1. Mo2Pd10Cu3Ag (space group Amm2): DFT (r2SCAN) ρ 11.17 g/cc, mean nearest-neighbor separation 2.685 Å, unit cell dimension a 5.541 Å, b lattice parameter 5.547 Å, lattice constant c 15.03 Å, average bond length from Ag to its 12 closest atoms 2.742 Å
2. Fe6NiPtB8 (space group C2, monoclinic): DFT-PBEsol ρ 8.599 g/cc, mean nearest-neighbor separation 1.965 Å, unit cell dimension a 4.192 Å, b lattice parameter 14.85 Å, lattice constant c 4.190 Å, lattice angle β of the conventional cell 90.22 deg
3. Zr5Ta3C4 (space group Cm, monoclinic): DFT (r2SCAN) ρ 9.124 g/cc, mean nearest-neighbor separation 2.196 Å, unit cell dimension a 11.24 Å, b lattice parameter 6.525 Å, lattice constant c 5.451 Å, lattice angle β of the conventional cell 107.6 deg
4. Zn2SbPI2 (space group Pm, monoclinic): rev-vdW-DF2 ρ 4.839 g/cc, mean nearest-neighbor separation 2.556 Å, average bond length from Sb to its 4 closest atoms 2.596 Å, average bond length from P to its 4 closest atoms 2.514 Å
5. IrCo2Al4 (space group Cmmm, orthorhombic): DFT (r2SCAN) ρ 7.361 g/cc, mean nearest-neighbor separation 2.484 Å, unit cell dimension a 5.619 Å, b lattice parameter 8.219 Å, lattice constant c 4.084 Å, average bond length from Co to its 12 closest atoms 2.599 Å
6. ordered Sr3As0.5P0.5Sb (space group Pmm2, orthorhombic): DFT (r2SCAN) ρ 4.136 g/cc, mean nearest-neighbor separation 3.149 Å, unit cell dimension a 4.755 Å, b lattice parameter 7.605 Å, lattice constant c 9.715 Å, average bond length from As to its 7 closest atoms 3.162 Å
7. MgZnGe2P4 (space group I-4): DFT-PBEsol ρ 3.577 g/cc, mean nearest-neighbor separation 2.356 Å, unit cell dimension a 5.569 Å, lattice constant c 10.74 Å, average bond length from Ge to its 4 closest atoms 2.334 Å
8. TaTiPtAl3 (space group P6_3mc, hexagonal): DFT (r2SCAN) ρ 9.061 g/cc, mean nearest-neighbor separation 2.634 Å, unit cell dimension a 5.154 Å, lattice constant c 8.042 Å, average bond length from Ta to its 16 closest atoms 3.008 Å, average bond length from Ti to its 16 closest atoms 3.008 Å
9. CrRuPt4 (space group Amm2): DFT (r2SCAN) (remark: doubtful) ρ 17.33 g/cc, mean nearest-neighbor separation 2.732 Å, unit cell dimension a 4.526 Å, b lattice parameter 8.298 Å, lattice constant c 4.762 Å, average bond length from Ru to its 12 closest atoms 2.756 Å
10. HfZrTiIn (space group Pmmm, orthorhombic): DFT (r2SCAN) ρ 8.718 g/cc, mean nearest-neighbor separation 3.073 Å, average bond length from Ti to its 12 closest atoms 3.077 Å, average bond length from Zr to its 12 closest atoms 3.077 Å
11. VW3C4 (space group Fmm2, orthorhombic): DFT (r2SCAN) ρ 13.27 g/cc, mean nearest-neighbor separation 2.177 Å, unit cell dimension a 5.603 Å, b lattice parameter 5.788 Å, lattice constant c 10.04 Å, average bond length from V to its 6 closest atoms 2.176 Å
12. Cs2Rb2K4Pd3PtTe8 (space group P1): hybrid DFT (HSE06) ρ 4.985 g/cc, mean nearest-neighbor separation 3.053 Å, unit cell dimension a 9.051 Å, b lattice parameter 9.078 Å, lattice constant c 9.121 Å, average bond length from Pt to its 4 closest atoms 2.653 Å
13. Y6NiSiGe (space group P-6, hexagonal): DFT (r2SCAN) ρ 5.121 g/cc, mean nearest-neighbor separation 3.005 Å, unit cell dimension a 7.834 Å, lattice constant c 4.227 Å, average bond length from Si to its 9 closest atoms 3.096 Å, average bond length from Ge to its 9 closest atoms 3.129 Å
14. KGaS2 (space group Pna2_1, orthorhombic): DFT (r2SCAN) ρ 2.811 g/cc, mean nearest-neighbor separation 2.478 Å, unit cell dimension a 6.394 Å, b lattice parameter 10.07 Å, lattice constant c 6.345 Å, average bond length from Ga to its 4 closest atoms 2.292 Å
15. SrAgAl5Ga (space group P4mm): DFT (r2SCAN) ρ 4.111 g/cc, mean nearest-neighbor separation 2.696 Å, unit cell dimension a 4.382 Å, lattice constant c 8.417 Å, average bond length from Al to its 5 closest atoms 2.683 Å, average bond length from Ga to its 5 closest atoms 2.611 Å
16. La5YBi2Te4 (space group C2, monoclinic): DFT (r2SCAN) ρ 6.907 g/cc, mean nearest-neighbor separation 3.201 Å, unit cell dimension a 7.967 Å, b lattice parameter 13.76 Å, lattice constant c 7.964 Å, lattice angle β of the conventional cell 109.5 deg